DFT results

| Crystal | Space group | Case | Functional | Result | experiment |
|---|---|---|---|---|---|
| CoBi2O6 | P-31m | +0.8% uniaxial strain parallel to [0001] | LDA+U | average DOS within approximately ±0.2 eV of the Fermi level 0.185 states/eV per atom; degree of spin polarisation around EF -93.59 %; maximum local spin moment 2.668 Bohr magnetons | - |
| Au2Al | Cmmm | - | r2SCAN meta-GGA | average DOS within approximately ±0.2 eV of the Fermi level 0.203 states/eV per atom | - |
| Mn3Si | Pm-3m | - | MS-PBEl | average DOS within approximately ±0.2 eV of the Fermi level 1.028 states/eV per atom; mean Fermi velocity ⟨vF⟩ 2.127 10⁵ m/s; degree of spin polarisation around EF 31.47 %; maximum local spin moment 1.879 Bohr magnetons | Mn3Si (Heusler type, Fm-3m): ordered moment = 2 μB (for Mn, Mn I site, approximate) |
| IrNiCuAl3 | P4mm | - | HSEsol | average DOS within approximately ±0.2 eV of the Fermi level 0.134 states/eV per atom | - |
| MgPd2In3 | P6/mmm | - | r2SCAN+SOC | average DOS within approximately ±0.2 eV of the Fermi level 0.341 states/eV per atom | - |
| Ti2SiC | P4/mmm | -1% uniaxial strain parallel to [100] | HSE06 hybrid DFT | average DOS within approximately ±0.2 eV of the Fermi level 0.104 states/eV per atom; elastic strain energy 1.191 meV/atom; uniaxial stress (tension positive) -2.894 GPa | - |
| IrAuCu2 | R3m | at the lattice parameters of NiAuCu2 | AM05 | average DOS within approximately ±0.2 eV of the Fermi level 0.606 states/eV per atom; mean Fermi velocity ⟨vF⟩ 4.319 10⁵ m/s | - |
| Ti2ZrC3 | Immm | - | DFT-LDA | average DOS within approximately ±0.2 eV of the Fermi level 0.153 states/eV per atom | - |